First-principles data

IrCu2Al4 in Cmmm, #65; HSE06; bulk modulus B0 143 GPa
Bi2InO4F in C2/m, #12; r²SCAN; cell length a 10.64 Å; b 3.426 Å; length of lattice vector c 6.802 Å; density 9.080 g/cc; average nearest-neighbor distance ⟨dNN⟩ 2.272 Å; cell angle beta (conventional cell) 114.7 degrees
Hf2SnSe6 in P-31m, #162; r2SCAN+rVV10; ΔHf -1.1 eV/atom
AlBPSb in Pm, #6, -2% biaxial strain in the (001) plane; r²SCAN; longest B–X distance (X = first-shell neighbor) 2.296 Å; relative change in the (001) interplanar spacing 1.415 %
MgZr8 in P6/mmm, #191; r²SCAN; average volume per atom 23 A^3/atom
Cu3Fe2Co in Pm, #6; EAM (force field); average volume per atom 12 A^3/atom
PoAsBr in P3m1, #156; CAM-B3LYP; computed minimum direct band gap 2.499 eV
MnAl2Ge in Cmcm, spins alternating (001) planes; PBEsol; density 5.232 g/cc; average nearest-neighbor distance ⟨dNN⟩ 2.480 Å